Calculated properties

We ran rev-vdW-DF2 on AlH(CH3) on the Al-terminated (110) surface of Al3Ta precovered with 7.2 Br/nm² (supercell area of 1.4 nm²) (remark: the surface itself rearranges; an adsorbed state may be short-lived; the layer has a lower arrangement that the search missed; may include a further rebuilding of the surface) and found that its shortest interfacial H–Ta bond, adsorbate H to surface Ta is 1.96 Å, its Al–C bond length in the adsorbate is 1.95 Å, its C–H bond length in the adsorbate is 1.10 Å and its Al–H bond length in the adsorbate is 1.78 Å.